Computed values

At the r2SCAN meta-GGA level, platinum at the aluminum position (Pt_Al) in Ga7AlAs8 [F-43m, no. 216] (ordered alloy) shows a nearest-neighbour Pt–As distance, charge state 0 of 2.41 angstrom, a Pt dopant offset from the lattice site at q = 0 of 0.09 angstrom, a nearest-neighbour Pt–As distance, charge state -1 of 2.42 angstrom, a Pt dopant offset from the lattice site at q = -1 of 0.09 angstrom, a nearest-neighbour Pt–As distance, charge state -2 of 2.41 angstrom and a Pt dopant offset from the lattice site at q = -2 of 0.09 angstrom.
According to LC-ωPBE-D3(BJ)/SMD//B3LYP-D4, the aqueous Si(GeH3)(SiH3)(OH)-GeH3 + HF2⁻ reaction (Si–Ge cleavage, SiGe cluster model) (3 added explicit waters, c(etchant) = 1 mol/L, along the associative path) (remark: this method missed its lab check; no saddle was found, so a constrained structure stands in for it) has a ΔG_TS2 relative to the free reactants (Si-Ge breaking, T = 25 °C) of 81.8 kJ mol⁻¹.
According to RPBE, diffusion of the pair of substitutional W and a vacancy on Si sites along the (211) twin boundary in C11b MoSi2 (remark: not checked against measurements) has a migration barrier along [1-20] of 2.77 eV, a migration barrier along [21-5] of 3.31 eV and an excess migration barrier over bulk for the easiest direction of 1.74 eV.
According to r2SCAN meta-GGA, phosphorus at the silicon position (P_Si) in ZrSiO4 [I41/amd, no. 141] (total magnetic moment 1 μB for q = -2 and 0 μB for q = -3, metastable configuration at q = -3) (remark: one charge is never the lowest (negative U); one charge would lose its carrier to a band) has a generalised configuration coordinate offset ΔQ between the -2 and -3 charge states of 2.50 amu^½ Å and a maximum ionic displacement between the -2 and -3 charge states of 0.34 angstrom.
At the r2SCAN meta-GGA level, osmium at the cadmium position (Os_Cd) in CdTe (total spin moment of 0 μB in the +2 charge state and 1 μB in the +1 charge state) (remark: such values missed their lab check) shows an emission bandwidth at 0 K for electron capture by a center of charge +2 of 0.11 eV.
According to r2SCAN on HSE06 geometries, manganese at the gallium position (Mn_Ga) in GaN (charge +1, spin 3/2, about Cs symmetry, nucleus: Ga with 4 N at 1.93 to 2.00 Å, 3.2 Å from the atom with the most spin, mean of 2 alike) (remark: the isotropic part lacks core polarization; in a test radical the isotropic part was over 25% off the all-electron value) has an A_iso(⁶⁹Ga) of 25.2 MHz and a Ga-69 dipolar hyperfine constant A_dip (A∥ = A_iso + 2A_dip) of 1.75 MHz.
According to TASK on r2SCAN geometries, ZnSe (F-43m) with Cl on 6.25% of the Se sites (1.4×10²¹ cm⁻³) (periodic array of neutral dopants, at the undoped r2SCAN lattice, no spin-orbit coupling) (remark: the same calculation in HSE06 missed its lab check) has a theoretical E_g(charged) − E_g(neutral) for the undoped host with as many extra electrons in jellium of -0.075 eV.
At the r2SCAN+rVV10 level, tert-butylacetylene dicobalt hexacarbonyl on bare W(110) (molecularly adsorbed at 0.67 per nm²) (remark: partly dissociated, with a bond stretched by over 18%) shows an energy cost of deforming the surface to its adsorbed geometry of 1.51 eV and an adsorbate-slab interaction energy, excluding deformation energies of -23.15 eV.
At the LC-ωPBE-D3(BJ)/SMD//B3LYP-D4 level, the aqueous-phase reaction of HF with SiF3-SiH(SiH3)2 (Si cluster model) that breaks the Si-Si bond (3 added explicit waters, c(etchant) = 1 mol/L, along the associative path) (remark: this method missed its lab check; the change with temperature is unreliable; B3LYP-D4 and ωB97M-V disagree, so the saddle may be misplaced; a lower path may exist) shows a log₁₀(k_TST/s⁻¹) per bond (80 °C, [etchant] = 1 M) of -4.2.
According to r2SCAN meta-GGA, substitutional Ti at the Al site in an amorphous Al2O3 stack between Mo(110) electrodes with 6.2 extra O/nm² (N = 8.9×10¹³ cm⁻², a-Al2O3 site coordinated to 4 O, 9.4 Å from the electrode's outermost plane at interface 2) (remark: one site in one model; a level is partly filled, so the charge isn't a whole one) has a number of electrons transferred from the defect to the electrode (Bader) of 0.16 and a q_B(Ti), the net Bader charge of 2.06 e.
According to r2SCAN meta-GGA, wurtzite-structure CdSe (P6₃mc) with an Cl concentration of 1.1×10²¹ cm⁻³, i.e. 6.25% of the Se replaced (periodically repeated neutral impurities, r2SCAN+rVV10 lattice of the pure host) (remark: the same calculation in HSE06 missed its lab check) has a [m_opt(SOC) − m_opt(no SOC)]/m_opt(no SOC) for the rigid-band pristine host with the same number of electrons of 0.0 %.
At the r2SCAN+rVV10 level, a short-circuited CoAl/PbZr0.5Ti0.5O3/CoAl (001) heterostructure with Co-terminated CoAl and with PbZr0.5Ti0.5O3 in the tetragonal P4mm phase (16 cation planes thick, ending in (Zr,Ti)O2 below and PbO above, ordered alloy, CsCl-type CoAl strained to fit the film, abrupt single-domain model) (remark: not checked against measurements; sensitive to spin; a band edge is near the Fermi level in r2SCAN+rVV10, so carriers may spill into the film) shows a Φ_Bn(P↑) − Φ_Bn(P↓), averaged over both interfaces of 0.10 eV.
At the LAK level, substitutional C on the O site in an a-HfO2/a-SiO2 stack between TiN(001) electrodes with an excess of 1.7 O per nm² (in the electrode's outer plane at interface 2 (with the amorphous SiO2), at a site bonded to 1 Si + 1 Ti, 8.6×10¹³ per cm²) (remark: one site in one model; the defect moves or rebonds away from this site; includes a wider rearrangement of the stack; only its sign was checked against measurements) shows an electron injection barrier shift (positive = EWF increase) of 0.05 eV.
At the harmonic transition-state theory on RPBE//rev-vdW-DF2 level, SiHCl3* → SiHCl2* + Cl* on I-precovered, Si-terminated NbSi2(10-12) (5.2 I/nm²) (1.53 nm² surface supercell) shows a log10 k_b (s⁻¹ per site, unit coverages) at 300 °C of -8.2 and a log₁₀ of the reaction probability per gas-surface collision at 300 °C, without blocking by the layer of -26.6.
According to r2SCAN-D4//ωB97X-D3(BJ), the gas-phase ligand exchange MoF5 + SiH(CH3)3 → MoHF4 + SiF(CH3)3 (remark: not checked against measurements) has a ΔH_r(T = 298 K) of -53.1 kJ mol⁻¹.
According to PBEsol on HSE06 geometries, iridium at the zinc position (Ir_Zn) in ZnO (charge +2, spin 1/2, about Cs symmetry, nucleus: O with 1 Ir at 1.92 Å and 3 Zn at 2.03 to 2.11 Å, 1.92 Å from the atom with the most spin) (remark: sensitive to the k-mesh) has a ¹⁷O isotropic hyperfine coupling constant of -6.04 MHz, a ¹⁷O dipolar hyperfine coupling T (A∥ = a_iso + 2T) of -11.9 MHz, a quadrupolar coupling constant χ of oxygen-17 of 5.44 MHz and an integrated spin magnetization in the atom's Voronoi volume of 0.069 electrons.